{"formula": "gaseous Re(OH)2⁺", "case": "triplet, cation of: dihydroxorhenium", "xc": "ωB97X-D3(BJ)", "remark": "a ground state's spin is unsure", "centre-to-ligand Re–O distance [Å]": 1.768, "O-Re-O bond angle [degrees]": 180}
{"formula": "gaseous Re(OH)⁻", "case": "sextet, anion of: hydroxorhenium", "xc": "ωB97X-D3(BJ)", "Re–O distance [Å]": 2.047}
{"formula": "gaseous ReO3Cl", "case": "name: chlorotrioxorhenium", "xc": "ωB97X-D3(BJ)", "centre-to-ligand Re–O distance [Å]": 1.686, "Re–Cl distance [Å]": 2.230, "angle subtended at Re by Cl and O [degrees]": 109, "O-Re-O bond angle [degrees]": 110}